Calculated properties

Crystal & System & Method & Energy of mixing from Sb2S3 and Sb2Se3 as such sheets [meV/atom] \\
\hline
Sb4Se5S & sheet & LDA & -4.191 \\